Simulation summary

Cd4FeOSe4 (space group I-4)
functional: GGA-PBEsol
calculated energy band gap: 0.00 eV

Co2PtCu4Al3 (space group P3m1), neutral antisite copper on the cobalt sublattice (Cu_Co) (11-fold site), 30-atom cell
functional: r²SCAN+rVV10
electronic density of states near the Fermi level (within about 0.4 eV): 0.451 states/eV per atom
electron spin polarization in an energy window around E_F: -20.48 %
total spin magnetic moment of the cell: 8.308 μB
largest on-site spin moment: 1.821 μB

Ag2CO3 (space group P21/m)
functional: r²SCAN
calculated largest energy gap near the Fermi level: 0.798 eV
calculated energy gap between occupied and unoccupied states: 0.798 eV
lab value: band gap = 2.5 eV (monoclinic)

Fe4GaAl3 (space group Pmmm)
functional: PBEsol+DMFT
largest paramagnetic-state d-shell local moment at long times: 0.745 μB
maximum equal-time d-shell moment: 1.801 μB